MACE-MPA-0 (machine-learned potential) run on AlGa2In2N5 (space group R-3m, no. 166) finished: volume = 10.8 Å³ per atom
r2SCAN+rVV10 run on Ge3Sb2S6 (space group R3m) finished: lowest optical phonon at the zone centre (negative if imaginary) = 31.59 cm⁻¹
r2SCAN meta-GGA run on chalcopyrite cadmium tin diarsenide, biaxially strained by +1.6% in the (110) plane, cell otherwise fixed finished: lowest optical phonon at the zone centre (negative if imaginary) = 47.34 cm⁻¹
HSE06 hybrid DFT run on In4GaN4Sb (space group R3m) finished: energy of formation = 0.06 eV per atom
HSE06+D3 run on bismuth thiobromide (BiSBr) (space group P2_1/m, no. 11) finished: computed band gap = 2.17 eV [experiment: BiSBr (Pnma): optical gap 1.96 eV (optical absorption)]
HSE06 hybrid DFT run on CdCu2GeSeTe3 (space group Cm, no. 8), biaxially strained by +1.5% in the (001) plane, cell otherwise fixed finished: computed smallest direct gap = 0.636 eV, energy relative to the unstrained cell = 4.216 meV/atom, mean in-plane stress, positive in tension = 1.585 GPa
DFT (PBEsol) run on AgCs2I (space group R3m, no. 160) finished: volume = 53.7 Å³ per atom
OFR2 run on CaLaRh2 (space group P4/mmm, no. 123) finished: energy of formation = -0.45 eV per atom
WC run on AlIr2Mn (space group P4/mmm, no. 123) finished: net moment = 1.05 μB per atom
DFT-LDA run on ordered Sn0.25Ge0.75 (space group R-3m, no. 166) (remark: without LO-TO splitting) finished: top optical phonon = 280 cm⁻¹
r2SCAN meta-GGA run on GaIrMgTi (space group F-43m, no. 216) finished: bulk modulus = 162 GPa
vdW-DF2 run on CuNScY2 (space group P4/mmm, no. 123) finished: density of states within about 0.2 eV of the Fermi level = 0.690 states/eV per atom
GAM run on SrCa2Se3 (space group P-3m1) finished: lowest optical phonon at the zone centre (negative if imaginary) = 70.31 cm⁻¹, mean electronic relative permittivity = 5.220, long-wavelength refractive index (mean over directions) = 2.285, birefringence (extraordinary less ordinary index) = 0.003
HSE06 hybrid DFT run on Cd2InLa3 (space group P4/mmm, no. 123) (remark: doubtful: the average over energy may be far from the value at the Fermi level itself, and can even change the other way) finished: density of states within about 0.2 eV of the Fermi level = 0.911 states/eV per atom
r2SCAN meta-GGA run on cubic caesium silver bismuth bromide, under 1 GPa finished: volume = 35.2 Å³ per atom
DFT (PBEsol) run on Ge2LaNi2Zr (space group P-3m1, no. 164) finished: energy of formation = -0.81 eV per atom